DFT results

a single Rh adatom at an A step (with a square microfacet), with Ag in every second site of its edge, of Rh(111) by PBEsol (remark: the same calculation in r2SCAN+rVV10 missed its lab check on barriers; the adatom is metastable, as it's lower once it enters or rearranges the surface; the added element's arrangement is assumed) => hopping barrier on the upper terrace 0.207 eV, hopping barrier along the step's foot 0.798 eV, barrier for descending the step by a hop, from its upper edge 1.372 eV, Ehrlich-Schwoebel barrier by a hop (descent saddle less terrace saddle) 1.130 eV, barrier for descending the step by exchange, from its upper edge 0.386 eV, Ehrlich-Schwoebel barrier by exchange (descent saddle less terrace saddle) 0.144 eV
a single Mo adatom at an A step (with a square microfacet) of Cu(111) by r2SCAN+rVV10 (remark: this method missed its lab check on barriers; the adatom is metastable, as it's lower once it enters or rearranges the surface) => hopping barrier on the upper terrace 0.045 eV, hopping barrier along the step's foot 0.241 eV, barrier for descending the step by a hop, from its upper edge 0.632 eV, Ehrlich-Schwoebel barrier by a hop (descent saddle less terrace saddle) 0.632 eV, barrier for descending the step by exchange, from its upper edge 0.363 eV, Ehrlich-Schwoebel barrier by exchange (descent saddle less terrace saddle) 0.363 eV
Ir monomer at an A step, the kind with square microfacets, on Ir(111) by PBEsol (remark: the same calculation in r2SCAN+rVV10 missed its lab check on barriers) => hopping barrier on the upper terrace 0.412 eV, hopping barrier along the step's foot 1.255 eV, barrier for descending the step by a hop, from its upper edge 0.526 eV, Ehrlich-Schwoebel barrier by a hop (descent saddle less terrace saddle) -0.272 eV, barrier for descending the step by exchange, from its upper edge 0.459 eV, Ehrlich-Schwoebel barrier by exchange (descent saddle less terrace saddle) -0.338 eV
isolated Ru adatom at the B-type step of Ru(0001), triangular microfacet, with every third step-edge site occupied by Ag by r2SCAN+rVV10 (remark: this method missed its lab check on barriers; the adatom is metastable, as it's lower once it enters or rearranges the surface; the program warned about an electronic state; functionals disagree on its spin; the slab's magnetism may be an artefact; the added element's arrangement is assumed) => hopping barrier on the upper terrace 0.604 eV, hopping barrier along the step's foot 1.003 eV, barrier for descending the step by a hop, from its upper edge 0.970 eV, Ehrlich-Schwoebel barrier by a hop (descent saddle less terrace saddle) 0.489 eV, barrier for descending the step by exchange, from its upper edge 0.613 eV, Ehrlich-Schwoebel barrier by exchange (descent saddle less terrace saddle) 0.133 eV